When LaFeSnO5 [P21/c, monoclinic] is calculated with r²SCAN+U+rVV10, the theoretical density is 5.55 g/cm3 and the energy relative to the most stable decomposition products is 150 meV per atom.